DFT results

| Crystal | System | Method | Remark | Result |
|---|---|---|---|---|
| amorphous indium gallium zinc oxide with an atomic ratio of In:Ga:Zn = 1:3:6 | Zn atom (bonded to 5 O; 3.50 Å from the defect) at interstitial H (charge +1; as a hydroxyl; nearest metals Ga at 2.4 Å, Zn at 2.4 Å, Ga at 2.6 Å, In at 2.9 Å and Ga at 3.1 Å) | r2SCAN | not checked against measurements; a learned potential made the glass; without the cell's charged background, about 0.2 eV higher per unit of positive charge; with the core hole its sign may differ | initial-state Zn 1s binding-energy shift (relative to its element's mean in the defect-free film) 0.56 eV; initial-state Zn 1s binding-energy shift (relative to the same atom without the defect) 0.04 eV |
| amorphous In-Ga-Zn oxide (In:Ga:Zn = 5:1:6) | Zn atom (bonded to 4 O; 2.23 Å from the defect) at an O vacancy (charge +2; the missing O was bonded to 2 In and 2 Zn; nearest metals In at 2.2 Å, Zn at 2.2 Å, Zn at 2.2 Å, In at 2.3 Å and Zn at 3.6 Å) | r2SCAN | not checked against measurements; a learned potential made the glass; includes a lasting rearrangement of the glass; without the cell's charged background, about 0.2 eV higher per unit of positive charge; with the core hole its sign may differ | initial-state Zn 1s binding-energy shift (relative to its element's mean in the defect-free film) 0.14 eV; initial-state Zn 1s binding-energy shift (relative to the same atom without the defect) 0.28 eV |
| reduced-density amorphous InGaZnO4 (ρ = 5.53 g cm⁻³) | Zn atom (bonded to 4 O; 2.48 Å from the defect) at interstitial H (charge +1; as a hydroxyl; nearest metals Zn at 2.4 Å, Zn at 2.5 Å, Zn at 2.7 Å, In at 3.1 Å and Ga at 3.4 Å) | r2SCAN | not checked against measurements; a learned potential made the glass; includes a lasting rearrangement of the glass; without the cell's charged background, about 0.2 eV higher per unit of positive charge; with the core hole its sign may differ | initial-state Zn 1s binding-energy shift (relative to its element's mean in the defect-free film) 0.19 eV; initial-state Zn 1s binding-energy shift (relative to the same atom without the defect) -0.04 eV |
| amorphous indium gallium zinc oxide with an atomic ratio of In:Ga:Zn = 4:2:3 | Zn atom (bonded to 4 O; 2.63 Å from the defect) at interstitial H (charge -1; as a hydroxyl; nearest metals Zn at 2.4 Å, Zn at 2.4 Å, Ga at 2.5 Å, Zn at 2.6 Å and Ga at 2.8 Å) | r2SCAN | not checked against measurements; a learned potential made the glass; it may ionize in a larger cell; metals trap two of the electrons, and in HSE06 such forms are almost never as stable as charge +1; without the cell's charged background, about 0.2 eV higher per unit of positive charge; with the core hole its sign may differ | initial-state Zn 1s binding-energy shift (relative to its element's mean in the defect-free film) 0.25 eV; initial-state Zn 1s binding-energy shift (relative to the same atom without the defect) -0.27 eV |
| amorphous indium gallium zinc oxide with an atomic ratio of In:Ga:Zn = 1:1:2 | Zn atom (bonded to 5 O; 2.76 Å from the defect) at interstitial H (charge -1; as a hydroxyl; nearest metals In at 2.5 Å, In at 2.6 Å, Zn at 2.6 Å, Zn at 2.8 Å and In at 2.9 Å) | r2SCAN | not checked against measurements; a learned potential made the glass; metals trap two of the electrons, and in HSE06 such forms are almost never as stable as charge +1; without the cell's charged background, about 0.2 eV higher per unit of positive charge; with the core hole its sign may differ | initial-state Zn 1s binding-energy shift (relative to its element's mean in the defect-free film) -0.27 eV; initial-state Zn 1s binding-energy shift (relative to the same atom without the defect) -0.07 eV |
| amorphous In-Zn oxide (In:Zn = 1:5) | Zn atom (bonded to 5 O; 2.63 Å from the defect) at interstitial H (charge -1; as a hydroxyl; nearest metals Zn at 2.4 Å, Zn at 2.5 Å, Zn at 2.5 Å, Zn at 2.5 Å and Zn at 2.6 Å) | r2SCAN | not checked against measurements; a learned potential made the glass; it may ionize in a larger cell; metals trap two of the electrons, and in HSE06 such forms are almost never as stable as charge +1; without the cell's charged background, about 0.2 eV higher per unit of positive charge; with the core hole its sign may differ | initial-state Zn 1s binding-energy shift (relative to its element's mean in the defect-free film) -0.08 eV; initial-state Zn 1s binding-energy shift (relative to the same atom without the defect) 0.13 eV |
| amorphous indium gallium zinc oxide with an atomic ratio of In:Ga:Zn = 5:1:3 | Zn atom (neighbours O at 1.95, 1.95, 1.95 and 2.05 Å; nearest metal In at 2.92 Å), pristine, quenched model 1 | r2SCAN | not checked against measurements; a learned potential made the glass | initial-state Zn 1s binding-energy shift (relative to its element's mean in the defect-free film) 0.10 eV |
| amorphous indium gallium zinc oxide with an atomic ratio of In:Ga:Zn = 3:1:2 | Zn atom (bonded to 5 O; 3.27 Å from the defect) at interstitial H (charge -1; as a hydroxyl; nearest metals Zn at 2.3 Å, Zn at 2.5 Å, In at 2.8 Å, In at 2.8 Å and Zn at 2.9 Å) | r2SCAN | not checked against measurements; a learned potential made the glass; it may ionize in a larger cell; metals trap two of the electrons, and in HSE06 such forms are almost never as stable as charge +1; without the cell's charged background, about 0.2 eV higher per unit of positive charge; with the core hole its sign may differ | initial-state Zn 1s binding-energy shift (relative to its element's mean in the defect-free film) 0.21 eV; initial-state Zn 1s binding-energy shift (relative to the same atom without the defect) 0.14 eV |
| amorphous indium gallium zinc oxide with an atomic ratio of In:Ga:Zn = 2:1:1 | Zn atom (bonded to 4 O; 3.00 Å from the defect) at an O vacancy (charge 0; the missing O was bonded to 1 Ga and 2 Zn; nearest metals Ga at 1.6 Å, Zn at 1.6 Å, Zn at 2.8 Å, Zn at 3.0 Å and Zn at 3.3 Å) | r2SCAN | not checked against measurements; a learned potential made the glass; with the core hole its sign may differ | initial-state Zn 1s binding-energy shift (relative to its element's mean in the defect-free film) -0.02 eV; initial-state Zn 1s binding-energy shift (relative to the same atom without the defect) 0.28 eV |
| amorphous gallium-zinc oxide (1:5 Ga:Zn) | Zn atom (bonded to 4 O; 2.83 Å from the defect) at an O vacancy (charge 0; the missing O was bonded to 1 Ga and 2 Zn; nearest metals Ga at 1.6 Å, Zn at 1.7 Å, Zn at 2.4 Å, Zn at 2.8 Å and Zn at 2.8 Å) | r2SCAN | not checked against measurements; a learned potential made the glass; with the core hole its sign may differ | initial-state Zn 1s binding-energy shift (relative to its element's mean in the defect-free film) -0.59 eV; initial-state Zn 1s binding-energy shift (relative to the same atom without the defect) 0.08 eV |
| amorphous In-Ga-Zn oxide (In:Ga:Zn = 4:1:1) | Zn atom (bonded to 5 O; to 4 O without the defect; 3.60 Å from the defect) at interstitial H (charge -1; as H on metal; nearest metals In at 1.7 Å, In at 2.1 Å, In at 3.1 Å, Ga at 3.2 Å and Ga at 3.4 Å) | r2SCAN | not checked against measurements; a learned potential made the glass; usually not the lowest form at this charge; without the cell's charged background, about 0.2 eV higher per unit of positive charge; with the core hole its sign may differ | initial-state Zn 1s binding-energy shift (relative to its element's mean in the defect-free film) 0.01 eV; initial-state Zn 1s binding-energy shift (relative to the same atom without the defect) -0.15 eV |
| amorphous indium-zinc oxide (1:3 In:Zn) | Zn atom (bonded to 4 O; 2.62 Å from the defect) at interstitial H (charge +1; as a hydroxyl; nearest metals Zn at 2.5 Å, Zn at 2.5 Å, Zn at 2.5 Å, Zn at 2.6 Å and Zn at 2.7 Å) | r2SCAN | not checked against measurements; a learned potential made the glass; without the cell's charged background, about 0.2 eV higher per unit of positive charge; with the core hole its sign may differ | initial-state Zn 1s binding-energy shift (relative to its element's mean in the defect-free film) 0.03 eV; initial-state Zn 1s binding-energy shift (relative to the same atom without the defect) 0.10 eV |
| amorphous indium gallium zinc oxide with an atomic ratio of In:Ga:Zn = 1:1:4 | Zn atom (bonded to 4 O; 3.55 Å from the defect) at interstitial H (charge -1; as H on metal; nearest metals Ga at 1.6 Å, In at 2.2 Å, Zn at 2.5 Å, In at 3.4 Å and Ga at 3.5 Å) | r2SCAN | not checked against measurements; a learned potential made the glass; usually not the lowest form at this charge; includes a lasting rearrangement of the glass; without the cell's charged background, about 0.2 eV higher per unit of positive charge; with the core hole its sign may differ | initial-state Zn 1s binding-energy shift (relative to its element's mean in the defect-free film) 0.08 eV; initial-state Zn 1s binding-energy shift (relative to the same atom without the defect) 0.04 eV |
| amorphous indium gallium zinc oxide with an atomic ratio of In:Ga:Zn = 3:1:1 | Zn atom (bonded to 4 O; 2.71 Å from the defect) at interstitial H (charge -1; as H on metal; nearest metals Ga at 1.7 Å, In at 1.8 Å, Zn at 2.7 Å, In at 3.2 Å and In at 3.3 Å) | r2SCAN | not checked against measurements; a learned potential made the glass; usually not the lowest form at this charge; without the cell's charged background, about 0.2 eV higher per unit of positive charge; with the core hole its sign may differ | initial-state Zn 1s binding-energy shift (relative to its element's mean in the defect-free film) 0.11 eV; initial-state Zn 1s binding-energy shift (relative to the same atom without the defect) 0.01 eV |
| amorphous indium gallium zinc oxide with an atomic ratio of In:Ga:Zn = 2:1:3 | Zn atom (bonded to 4 O; 3.89 Å from the defect) at interstitial H (charge +1; as a hydroxyl; nearest metals In at 2.3 Å, Zn at 2.5 Å, In at 2.6 Å, Zn at 3.0 Å and In at 3.1 Å) | r2SCAN | not checked against measurements; a learned potential made the glass; without the cell's charged background, about 0.2 eV higher per unit of positive charge; with the core hole its sign may differ | initial-state Zn 1s binding-energy shift (relative to its element's mean in the defect-free film) 0.03 eV; initial-state Zn 1s binding-energy shift (relative to the same atom without the defect) 0.07 eV |
| amorphous In-Zn oxide (In:Zn = 1:1) | Zn atom (bonded to 4 O and 1 H; to 4 O without the defect; 2.17 Å from the defect) at an O vacancy holding one H (charge +1; as H on metal; the missing O was bonded to 1 In and 3 Zn; nearest metals Zn at 1.9 Å, Zn at 2.0 Å, Zn at 2.2 Å, In at 2.4 Å and Zn at 3.0 Å) | r2SCAN | not checked against measurements; a learned potential made the glass; without the cell's charged background, about 0.2 eV higher per unit of positive charge; with the core hole its sign may differ | initial-state Zn 1s binding-energy shift (relative to its element's mean in the defect-free film) 0.46 eV; initial-state Zn 1s binding-energy shift (relative to the same atom without the defect) 0.64 eV |